Calculated properties

Ni2Si [Pnma], Mo migration by the interstitial mechanism, axes b < a < c; r²SCAN; molybdenum Bader net charge in the minimum-energy state: 0.54 e; local magnetic moment on Mo in the most stable configuration: 0 Bohr magnetons; ground-state relaxation volume: 24.9 Å3; shortest Mo–Si interatomic distance in the most stable configuration: 2.43 angstrom; shortest Mo–Ni interatomic distance in the most stable configuration: 2.63 angstrom